Task: estimate the r²SCAN+D3(BJ)-ATM result for the (11-20) surface of RbScTe2 (R-3m) (6.4 Å film).
Answer: IP 4.20 eV

Q: What does r²SCAN+D3(BJ)-ATM+SOC give for Si on the Al site in La4AgZn2Al (R-3m) (site fraction 1/4) (remark: doubtful: it includes the strain energy of another functional's geometry)?
A: The ΔE_sub is -0.56 eV.

Q: What does N12 give for P on the Se site (4-fold site) in PbCd3Se2Te2 (Cm) (site fraction 1/8) (remark: doubtful: it includes the strain energy of another functional's geometry)?
A: The ΔE_sub is 1.49 eV.

Q: What does PET-OMat-S (machine-learned potential) give for SrAgGe3 (I4mm)?
A: The lowest ω_opt(Γ) (< 0 if imaginary) is 66.49 cm⁻¹.

Q: What does vdW-DF2 give for Ag on the Cd site in Yb2CdS4 (I4_1/amd) (site fraction 1/4)?
A: The DOS within ~0.4 eV of E_F is 0.334 states/eV per atom.

Q: What does HSE06 hybrid DFT give for a neutral Tl-on-Te antisite (site 2 of 4) in Tl2SnTe5 (Fmmm) (32-atom cell)?
A: The calculated maximum gap around the Fermi energy is 0.464 eV and the calculated HOMO-LUMO gap is 0.000 eV.
Experimentally, undoped Tl2SnTe5 (phase not stated) has a band gap of 0.25 eV (Seebeck curve shape).

Task: estimate the DFT-LDA result for AuAs2OF11 (P1) (near pair) (remark: doubtful: it includes the strain energy of another functional's geometry).
Answer: defect–defect interaction energy (negative if attractive) 0.749 eV

Task: estimate the DFT-LDA result for a (110) slab of RbPS3 (Immm) (slab thickness = 5.4 Å).
Answer: calculated min. direct gap 1.948 eV